First-principles data

InGaZnO<sub>4</sub> in a low-density amorphous state at 5.24 g/cm³, In atom (bonded to 4 O; 1.81 Å from the defect) at an O vacancy (charge +2; the missing O was bonded to 1 In, 1 Ga and 1 Zn; nearest metals In at 1.8 Å, Zn at 2.1 Å, Ga at 2.5 Å, Zn at 2.8 Å and Zn at 3.1 Å); r²SCAN (remark: not checked against measurements; a learned potential made the glass; includes a lasting rearrangement of the glass; without the cell's charged background, about 0.2 eV higher per unit of positive charge; with the core hole its sign may differ); initial-state indium 1s core-electron binding energy minus its mean value in the film without defects 0.69 eV; initial-state In 1s core-level binding energy shift relative to the same atom in the defect-free structure 0.52 eV
amorphous multicomponent oxide with In, Ga and Zn cations in a mole ratio of 10:1:1, In atom (bonded to 6 O; 3.11 Å from the defect) at interstitial H (charge +1; as a hydroxyl; nearest metals In at 2.5 Å, In at 2.6 Å, In at 2.7 Å, In at 2.9 Å and In at 3.1 Å); r²SCAN (remark: not checked against measurements; a learned potential made the glass; includes a lasting rearrangement of the glass; without the cell's charged background, about 0.2 eV higher per unit of positive charge; with the core hole its sign may differ); initial-state indium 1s core-electron binding energy minus its mean value in the film without defects -0.08 eV; initial-state In 1s core-level binding energy shift relative to the same atom in the defect-free structure -0.08 eV